Computed values

Zr2SnSiO8 in Pmmm, #47 was studied in DFT-PBEsol, where its formation energy equals -2.72 eV atom⁻¹.
BaAl2 in Fd-3m was studied in PET-OMat-S (machine-learned potential), where its volume per atom equals 26.0 Å³ per atom.